compound & case & functional & remark & shortest bond length Ru-Ru [Å] & longest bond length Ru-Ru [Å] & bond length Ru-Al (to the adsorbate) [Å] \\
\hline
adsorbate-free Ru (0001) facet & surface Ru atom (bonded to 9 Ru, and to Al of the adsorbate; level with the adsorbate-free surface's top heavy atom; one of 3 alike) beside the adsorbed product of the step AlMe2* → AlMe* + Me* (earlier: AlMe3 monomer dissociates at its bond to Me), coverage 0.99 per nm² & r2SCAN+rVV10 & one Me had left the Al atom beforehand, which the equation doesn't show; the product may have lower forms & 2.57 & 2.85 & 2.44 \\